First-principles data

Crystal & Symmetry & Method & ΔH_mix relative to CsPbI3 (Cmcm) and CsPbBr3 (Cmcm) [meV per atom] \\
\hline
cesium lead iodide dibromide & #36 & LDA & 4.894 \\